DFT results

InCs4SbCl12 in #123; r2SCAN + SOC; valence-band spin splitting Δ_v 0.00 meV; α (VB spin splitting) 0.00 eV Å; conduction-band spin splitting 0.00 meV; spin-splitting coefficient α_CB 0.00 eV Å
silver gold antimonide Ag5Au6Sb in #71; r²SCAN; perceptual lightness L* 87; colour parameter a* 0.00; colour coordinate b* 10; CIELAB chroma C* 10
Ba2Pb(OH)6 in R-3; r2SCAN+rVV10; EFG V_zz (O) 10.5 ×10²¹ V/m²; O quadrupolar asymmetry parameter η_Q 0.27; size of the O NMR quadrupolar coupling C_Q 6.51 MHz; highest-frequency O NQR line 1.92 MHz; EFG V_zz (H) 3.74 ×10²¹ V/m²; H quadrupolar asymmetry parameter η_Q 0.02
Rh8Ir2Pt in C2/m; r²SCAN; nearest-neighbour Rh–Ir distance 2.67 Å; Rh–Rh nearest-neighbor distance 2.67 Å; nearest-neighbour Rh–Pt distance 2.72 Å
potassium scandium protactinium telluride K4ScPa3Te8 in #166; r2SCAN+rVV10; energy above the ground-state hull 14 meV per atom; E_coh per atom 4.26 eV atom⁻¹; density 5.76 g/cm^3; DFT+SOC formation energy -1.219 eV atom⁻¹
Ti2VRh5 intermetallic in #55; r²SCAN; unscreened Drude plasma frequency ħω_p 2.95 eV; lowest of the three principal unscreened plasma energies 2.77 eV; position of the lowest plasmon resonance 10.91 eV; solar absorptance of an opaque sample 39 %; visible light transmittance of a 10 nm film 12 %; width of the hyperbolic region 0.00 eV
lithium thallium zinc bromide LiTlZn2Br6 in #15; r2SCAN+rVV10; occupied Br 4p band center relative to the valence band maximum -2.10 eV
Zr2IrZn6 intermetallic in #164; r²SCAN; calculated band gap with SOC 0.00 eV
CeNpN3 in Pnma; r²SCAN; V/N 15 A^3/atom
strontium calcium rhodium oxide SrCa2RhO6 in #14; r²SCAN; C11 186 GPa; C12 87.5 GPa; C13 69.1 GPa; C22 210 GPa; C23 50.2 GPa; C33 159 GPa
MgCu4ZnIn2 in P4/mmm; r²SCAN; calculated energy gap 0.0 eV
Ag2Zn3Al7 intermetallic in #10; r²SCAN; C44 43.2 GPa; C55 17.1 GPa; C66 28.6 GPa; C15 1.2 GPa; C25 11.8 GPa; C35 8.6 GPa
ScHf2Pt9 intermetallic in #123; r²SCAN; ε″ (interband, 0.5 eV) 15; ε″ (interband, 0.75 eV) 16; ε″ (interband, 1 eV) 13; ε″ (interband, 1.25 eV) 14; ε″ (interband, 1.5 eV) 19; ε″ (interband, 2 eV) 38
lithium gallium chloride LiGaCl4 in #14; r²SCAN; EFG V_zz (Li) 0.038 ×10²¹ V/m²; Li quadrupolar asymmetry parameter η_Q 0.54; size of the Li NMR quadrupolar coupling C_Q 0.037 MHz; highest-frequency Li NQR line 0.019 MHz; EFG V_zz (Ga) 2.75 ×10²¹ V/m²; Ga quadrupolar asymmetry parameter η_Q 0.84
tungsten aluminum silicide WAlSi in #153; r²SCAN; wavelength of the reflectance dip 460 nm; reflectivity at the dip wavelength 40 %
LiBa2Ag4Al5 intermetallic in #38; r²SCAN; nearest-neighbour Ag–Al distance 2.64 Å; nearest-neighbour Li–Al distance 2.73 Å; nearest-neighbour Ba–Ag distance 3.44 Å; nearest-neighbour Ba–Al distance 3.52 Å